Calculated properties

| Formula | Case | Theory | Remark | Bond cleavage energy at 0 K [eV] |
|---|---|---|---|---|
| reaction CFBr₂I(g) → CFBrI(g) + Br(g) | - | ωB97M-V//ωB97X-D3(BJ) | not checked against measurements | 2.45 |
| gas-phase dissociation SiMe(NMe2)2 → Si(NMe2)2 + CH3 | - | CCSD(T)//ωB97X-D3(BJ) | not checked against measurements | 1.69 |
| gas-phase dissociation Zn(OMe) → Zn + OCH3 | - | CCSD(T)//ωB97X-D3(BJ) | not checked against measurements | 1.25 |
| dissociation of gaseous OH into O and H atoms | - | CCSD(T)//ωB97X-D3(BJ) | not checked against measurements | 4.34 |
| gas-phase dissociation GeMeCl2 → GeMeCl + Cl | - | ωB97M-V//ωB97X-D3(BJ) | not checked against measurements | 2.57 |
| reaction (CF₃)₂CO(g) → CF₃C(O)CF₂(g) + F(g) | parent molecule: hexafluoroacetone | ωB97M-V//ωB97X-D3(BJ) | not checked against measurements | 4.71 |
| the gas-phase dissociation BMeCl2 → BCl2 + CH3 | - | B2GP-PLYP-D3(BJ)//ωB97X-D3(BJ) | not checked against measurements | 4.44 |
| reaction AsO₂H(g) → As(O)H(g) + O(g) | - | PBE0-D3(BJ)//ωB97X-D3(BJ) | not checked against measurements | 3.54 |
| gas-phase dissociation P(tBu)Cl2 → PCl2 + tBu | - | PBE0-D3(BJ)//ωB97X-D3(BJ) | not checked against measurements | 2.58 |
| the gas-phase dissociation IrCl(OH) → Ir(OH) + Cl | - | PBE0-D3(BJ)//ωB97X-D3(BJ) | not checked against measurements | 4.07 |
| the gas-phase dissociation SiOCl → SiO + Cl | - | B2GP-PLYP-D3(BJ)//ωB97X-D3(BJ) | not checked against measurements | 1.83 |
| Co(CO)₂(g) dissociating to Co(CO)(g) and CO(g) | - | ωB97M-V//ωB97X-D3(BJ) | not checked against measurements; the double hybrid and the other functionals disagree; spin-contaminated | 1.59 |
| gas-phase dissociation BCl2(NMe2) → BCl2 + NMe2 | - | CCSD(T)//ωB97X-D3(BJ) | not checked against measurements | 5.40 |
| dissociation of gaseous GeI into Ge and I atoms | - | ωB97M-V//ωB97X-D3(BJ) | not checked against measurements; an atom's spin-orbit lowering may be too small | 2.78 |
| reaction CrO₂Cl₂(g) → CrOCl₂(g) + O(g) | - | ωB97M-V//ωB97X-D3(BJ) | not checked against measurements; unsure, as CCSD(T) disagrees; the double hybrid and the other functionals disagree | 3.36 |
| reaction CHCl₂Br(g) → CHCl₂(g) + Br(g) | - | ωB97M-V//ωB97X-D3(BJ) | not checked against measurements | 2.44 |
| reaction InH₂Cl(g) → InH₂(g) + Cl(g) | - | PBE0-D3(BJ)//ωB97X-D3(BJ) | not checked against measurements | 4.15 |
| gas-phase dissociation GeHMeCl → GeHCl + CH3 | - | B2GP-PLYP-D3(BJ)//ωB97X-D3(BJ) | not checked against measurements | 1.76 |
| Co(SiCl₃)(CO)(g) dissociating to Co(SiCl₃)(g) and CO(g) | - | r²SCAN-D4//ωB97X-D3(BJ) | not checked against measurements | 1.78 |
| the gas-phase dissociation SiCl2(NiPr2) → SiCl2 + NiPr2 | - | r²SCAN-D4//ωB97X-D3(BJ) | not checked against measurements | 2.22 |
| gas-phase dissociation Se(OH)(OMe) → Se(OH) + OCH3 | - | CCSD(T)//ωB97X-D3(BJ) | not checked against measurements | 2.50 |
| gas-phase dissociation In(dmp) → In + dmp | dmp: 3-dimethylaminopropyl | r²SCAN-D4//ωB97X-D3(BJ) | not checked against measurements | 2.31 |
| the gas-phase dissociation RuOI → RuI + O | - | PBE0-D3(BJ)//ωB97X-D3(BJ) | not checked against measurements; a ground state's spin is unsure | 4.64 |
| reaction AsO(OH)₂(g) → As(OH)₂(g) + O(g) | - | ωB97M-V//ωB97X-D3(BJ) | not checked against measurements | 3.52 |